## NH on Ru(10-15), 1.35 nm² surface supercell
RPBE//rev-vdW-DF2 results
average formation energy per adsorbate at a coverage of 0.7 nm⁻², relative to gas-phase NH3 and H2: -0.21 eV
average formation energy per adsorbate at a coverage of 3.0 nm⁻², relative to gas-phase NH3 and H2: -0.13 eV
average formation energy per adsorbate at a coverage of 5.9 nm⁻², relative to gas-phase NH3 and H2: 0.02 eV
average formation energy per adsorbate at a coverage of 8.9 nm⁻², relative to gas-phase NH3 and H2: 0.19 eV
average formation energy per adsorbate at a coverage of 11.8 nm⁻², relative to gas-phase NH3 and H2: 0.45 eV
average formation energy per adsorbate at a coverage of 14.8 nm⁻², relative to gas-phase NH3 and H2: 0.67 eV

## Si_Zr in TiN(111)/o-Hf0.5Zr0.5O2/TiN(111) (O excess of 5.6 nm⁻²), 3.2 Å into the orthorhombic Hf0.5Zr0.5O2 from the electrode's terminating plane at interface 2, site bound to 6 O atoms, 6.3×10¹³/cm²
r²SCAN results
remark: one site in one model; the oxide holds a little charge at the Fermi level; only its sign was checked against measurements
ΔΦe, positive for increasing effective work function: -0.01 eV

## gas-phase dissociation Hf(iPr)(OMe)3⁺ → Hf(OMe)3⁺ + iPr
ωB97M-V//ωB97X-D3(BJ) results
remark: not checked against measurements
D(0 K): 1.63 eV

## amorphous InGaZnO4 of low density (4.75 g/cm³), O atom (bonded to 2 In and 1 Ga; 2.91 Å from the defect) at interstitial H (charge -1; as a hydroxyl; nearest metals Zn at 2.6 Å, In at 2.8 Å, In at 2.8 Å, Zn at 2.9 Å and Zn at 3.1 Å)
HSE06 on r2SCAN geometries results
remark: such values missed their lab check; a learned potential made the glass; it may ionize in a larger cell; metals trap two of the electrons, and in HSE06 such forms are almost never as stable as charge +1
C_Q (e²qQ/h) of ¹⁷O: 4.48 MHz

## the 180° domain wall on (010) in polar orthorhombic (Pca21) HfO2, with the tetragonal pattern reversed and the polar layers in register, which is locally Pbca, at -2% biaxial strain across the polar axis
GGA-PBEsol results
remark: not checked against measurements
polarisation change across the domain wall, with oxygen crossing the cation plane: 133.5 μC/cm2

## amorphous InGaZnO_x (In/Ga/Zn molar ratio 2/1/1), In atom (bonded to 5 O and 1 H; to 5 O without the defect; 2.03 Å from the defect) at interstitial H (charge -1; as H on metal; nearest metals Ga at 1.8 Å, In at 2.0 Å, Zn at 2.5 Å, In at 3.1 Å and Ga at 3.2 Å)
HSE06 on r2SCAN geometries results
remark: such values missed their lab check, which had only other elements; a learned potential made the glass; usually not the lowest form at this charge
C_Q (e²qQ/h) of ¹¹⁵In: 111 MHz

## amorphous Ga2O3, Ga atom (neighbours O at 1.93, 1.94, 2.00 and 2.05 Å; H at 1.65 Å; nearest metal Ga at 2.96 Å; 1.65 Å from the defect) at an O vacancy holding one H (charge +1; as H on metal; the missing O was bonded to 3 Ga; nearest metals Ga at 1.7 Å, Ga at 1.8 Å, Ga at 2.4 Å, Ga at 3.0 Å and Ga at 3.1 Å)
HSE06 ΔSCF on r2SCAN geometries results
remark: not checked against measurements; a learned potential made the glass; includes a lasting rearrangement of the glass; without the cell's charged background, about 0.2 eV higher per unit of positive charge
EB(Ga 2p) − ⟨EB(Ga 2p, defect-free film)⟩: 0.23 eV

## 4H-SiC, (V_{C} + H_{i}) complex, lowest-energy structure taken separately for each charge
HSE06 results
remark: not checked against measurements
formation energy change ΔE_form of the defect in charge state 0 for a -1.5% hydrostatic change in cell volume: 25 meV
formation energy change ΔE_form of the defect in charge state 0 for a +1.5% hydrostatic change in cell volume: -34 meV
strain-induced shift in formation energy under -2% in-plane biaxial strain on (001), charge state q = 0: -255 meV
strain-induced shift in formation energy under +2% in-plane biaxial strain on (001), charge state q = 0: 12 meV
strain-induced shift in formation energy for the lowest-energy defect orientation, uniaxial stress along [100], -1% strain, q = 0: -164 meV
strain-induced shift in formation energy for the lowest-energy defect orientation, uniaxial stress along [100], +1% strain, q = 0: -49 meV